Calculated properties

compound; system; theory; remark; result
vacuum-separated ZrO₂ (111) slab containing 3 cation layers and constructed from the monoclinic structure (space group P21/c); bare; one-shot HSE06 on r²SCAN+rVV10 orbitals and geometries; not checked against measurements; "surface energy (mean of both faces) 1.23 J m⁻²; E_rel (reference: bulk monoclinic P21/c) 631.1 meV per cation"
a free-standing (001) film of 6 cation layers cut from monoclinic (P21/c) HfO2; with 2 × (O added as a peroxide) on each face per 26 Å² cell; r²SCAN+rVV10; not checked against measurements; "surface energy (mean of both faces, relative to the crystal and free O2 at 0 K) 2.31 J m⁻²; excess energy over the bulk monoclinic (P21/c) polymorph and free O₂ molecules at 0 K 632.1 meV per cation; adsorption energy per O atom as peroxide, relative to the bare film and O₂ (negative if favorable) 0.223 eV; magnitude of the vacuum-level offset between the two faces 0.00 eV; shift in bulk-based ionization potential from the bare-slab value (averaged over both surfaces) 1.12 eV"
a free-standing (101) film of 5 cation layers cut from tetragonal (P42/nmc) Hf0.5Zr0.5O2; indexed on a 3.6 × 3.6 × 5.2 Å cell, Hf and Zr in alternate planes, with 3 NH3 taken up on each face per 45 Å² cell; LDA on r²SCAN+rVV10 geometries; "not checked against measurements; it may have no barrier to the lower form; only metastable"; "surface energy (mean of both faces, relative to the crystal and free NH3 at 0 K) 0.14 J m⁻²; excess energy over the bulk monoclinic (P21/c) polymorph and free NH₃ molecules at 0 K 123.7 meV per cation; energy of adsorption on the initially bare film, per NH₃ (negative when energetically favoured) -1.224 eV"